First-principles data

According to HSE06-D3(BJ)//r2SCAN+rVV10, the reaction Zr* + pyridine(g) → Zr(py)* (py = pyridine) at a top Zr atom (originally bonded to 6 F; already out on the surface, 6.4 Å from its lattice site) on fluorinated m-ZrO2(-111), F areal density 18.0 × 10¹⁴ cm⁻² (in a rebuilt form of the surface, 1.33 nm² cell) (remark: not checked against measurements; includes a rearrangement of the surface; the surface has many rebuilt forms, and lower ones may exist; the surface is metastable, as it has a lower form) has a reaction energy for uptake of the ligand of -1.80 eV.